Calculated properties

With WC, we obtain for rhombohedral O6SbScZn2 (R3, rhombohedral) a me* of 0.32 m0.

With mTASK, we obtain for orthorhombic lead carbonate (Pmmn, orthorhombic) (remark: doubtful) a me* of 1.53 m0.

Calculations on tetragonal Pb4SSe4Zn (I4/m, tetragonal) with PBEsol yield a me* of 0.23 m0.

With rVV10, we obtain for triclinic C34H54S2 (P-1, triclinic) a me* of 4.12 m0.

With PBEsol, we obtain for In2Hf2O7 (C2/m) (on the lattice of Ga2Hf2O7) a me* of 0.38 m0.

With r²SCAN, we obtain for MgSnCl6 (R-3) a me* of 0.78 m0.

With HSE06, we obtain for tetragonal BCuHgS4Zn (I-4, tetragonal) a me* of 0.22 m0.

Calculations on K2NiF4-type strontium orthostannate (I4/mmm, tetragonal) (at 3 GPa) with LAK yield a me* of 0.37 m0.

Calculations on monoclinic C6H14N2 (P21/c, monoclinic) (+1.5% biaxial strain in the (001) plane) with HSE06+D3 yield a me* of 1.32 m0.

Calculations on monoclinic ClCs3F5Rh (Cm, monoclinic) (on the lattice of Rb3RhClF5) with vdW-DF-cx (remark: doubtful) yield a me* of 2.87 m0.

Calculations on orthorhombic AlGaS3 (Pmm2, orthorhombic) (on the lattice of AlGaSe3) with HSE06 yield a me* of 0.35 m0.

With optB88-vdW, we obtain for AlZn2SbO6 (R3) (on the lattice of ScZn2SbO6) a me* of 0.19 m0.

Calculations on rhombohedral B2BiO7PbSb (R3, rhombohedral) with PBEsol yield a me* of 0.57 m0.

With HSE06+D3(BJ), we obtain for monoclinic C5H8N4O4 (Cc, monoclinic) a me* of 4.39 m0.

Calculations on monoclinic As2BaGeSr (P21, monoclinic) (+0.75% biaxial strain in the (001) plane) with PBEsol yield a me* of 0.46 m0.

With mBJ, we obtain for rhombohedral MgO6Sn2Sr (R3, rhombohedral) (on the lattice of MgCdSn2O6) a me* of 0.43 m0.